ZB gallium(III) arsenide, $\mathrm{N_{As}}$-$\mathrm{O_{As}}$ complex, defect charge of +1
functional: DFT (r2SCAN)
remark: such values missed their lab check; one k-point can split like atoms by about 0.3 eV
mean initial-state As 3d binding energy shift of 2 atoms at 3.1 Å from the defect centre, relative to the pristine crystal: 0.28 eV
As 3d initial-state CLS (binding-energy scale, perfect-crystal reference) of one atom at a distance of 3.5 Å from the defect centre: 0.42 eV
mean initial-state As 3d binding energy shift of 2 atoms at 5.1 Å from the defect centre, relative to the pristine crystal: 0.14 eV
mean initial-state As 3d binding energy shift of 2 atoms at 5.4 Å from the defect centre, relative to the pristine crystal: 0.18 eV
As 3d initial-state CLS (binding-energy scale, perfect-crystal reference) of one atom at a distance of 5.9 Å from the defect centre: 0.12 eV